According to r2SCAN+D3(BJ), a substitutional Ge impurity at the Si site (Ge(Si)) in CdI2-type SiS2 (sublattice concentration 1/9) has a cell parameter a of 3.290 angstrom, a cell parameter along the c axis of 5.855 angstrom, an average of the 6 shortest interatomic distances from the doping site of 2.372 angstrom and a lattice volume change on a per-atom basis of 1.039 %.

According to MS-PBEl, a substitutional Ga impurity at the Zn site (Ga(Zn)) in LaPt2Zn2 in No. 139 (25% Ga doping) has a density of electronic states g(E) within roughly 0.4 eV on either side of the Fermi level of 0.489 states/eV per atom.

According to optB86b-vdW, Cu substituting for Ni (site 2 of 3) in Ni6Sb in P4/mmm (1 in 24) (remark: doubtful: it includes the strain energy of another functional's geometry) has an energy of substitution of -0.03 eV.

According to OFR2, Pt2Ni5Ga2 in No. 12 (remark: doubtful: it includes the strain energy of another functional's geometry) has an E_f of -0.27 eV per atom.

According to r2SCAN, a (010)-oriented Ca3Pd2Au surface in No. 65 (22.2 Å slab) has a vacuum work function of 2.77 eV.

According to HSE06, a (11-20)-oriented BaPtZn surface in No. 187 (17.5 Å slab) has a density of electronic states g(E) within roughly 0.2 eV on either side of the Fermi level of 0.309 states/eV per atom.

According to LDA, Y2NbVSe8 in No. 82 (remark: doubtful: the cell and its end members may not have kept one structure) has a mixing energy relative to YVSe4 and YNbSe4 in the I41/a structure of 3.930 meV per atom.

According to OFR2, the (110) surface of AgInSn3 in C2/m (12.7 Å film) has a density of electronic states g(E) within roughly 0.2 eV on either side of the Fermi level of 0.398 states/eV per atom.

At the SevenNet-l3i5 (machine-learned potential) level, a substitutional S impurity at the O site (S(O)) (site 4 of 8) in Ca3LaTi4O12 in No. 6 (sublattice concentration 1/24) shows an energy of substitution of 4.05 eV.

At the PBEsol level, Cd2TaNbO7 in No. 8 shows an electron effective mass m* of 0.71 m_e.

According to MS-PBEl, a substitutional Be impurity at the Ga site (Be(Ga)) in B2 CoGa (sublattice concentration 1/16) has a density of electronic states g(E) within roughly 0.4 eV on either side of the Fermi level of 0.504 states/eV per atom.

According to PBEsol, a neutral Ni vacancy (site 2 of 5) in LaScNi10 in Pmmm (24-atom cell, from the pure elements) has a ΔEf of 1.68 eV.

According to LDA, a substitutional La impurity at the Pu site (La(Pu)) in PuRu2Si2 in No. 139 (sublattice concentration 1/5) (remark: doubtful: it includes the strain energy of another functional's geometry) has an energy of substitution of -0.65 eV.

According to HISS, the (11-20) surface of TiSe in P-6m2 (11.8 Å film) has a calculated VBM–CBM gap of 0.00 eV.

At the HSE06 level, a (100)-oriented Fe3Al2B2 surface in No. 65 (7.2 Å slab) shows a calculated VBM–CBM gap of 0.00 eV.

At the r2SCAN+rVV10 level, a substitutional Ag impurity at the Cu site (Ag(Cu)) in Hf3Cu2Al7 in No. 12 (sublattice concentration 1/6) shows an energy of substitution of 0.76 eV.

At the PBEsol level, a neutral O vacancy in zircon-type ScAsO4 in I41/amd (36-atom cell, from the pure elements) shows a ΔEf of 2.29 eV.

At the MS1 level, a neutral Cu antisite on the Zr site (Cu(Zr)) (next to 3 C) in Zr4CuC2 in No. 63 (28 atoms per supercell) shows a density of electronic states g(E) within roughly 0.4 eV on either side of the Fermi level of 0.619 states/eV per atom.

According to HSE06, a neutral Ga self-interstitial (Ga(i)) in La8Ga2Si in No. 2 (33 atoms per supercell) has a density of electronic states g(E) within roughly 0.4 eV on either side of the Fermi level of 0.820 states/eV per atom.

At the r2SCAN+SOC level, the (110) surface of Y4Au3Zn in P4/mmm (7.5 Å film) shows a vacuum work function of 3.40 eV.

According to HSE06, Al substituting for B in YB6 in Pm-3m (1 in 24) has an energy of substitution of 3.65 eV.

According to HSE06, O substituting for C (site 2 of 4) in Hf5Ti2C7 in P-1 (1 in 14) has a density of electronic states g(E) within roughly 0.4 eV on either side of the Fermi level of 0.117 states/eV per atom.

According to SevenNet-l3i5 (machine-learned potential), CdZn5Se4Te2 in No. 157 has a Hill shear modulus of 18.25 GPa, a VRH Young's modulus of 48.79 GPa, an elastic stiffness c11 of 74.19 GPa, an elastic stiffness c12 of 40.55 GPa, an elastic stiffness c13 of 31.32 GPa and an elastic stiffness c33 of 94.26 GPa.

According to Stillinger-Weber (force field), CdHg2Zn3Te6 in Pmm2 has an atomic volume of 31.0 Å3/atom.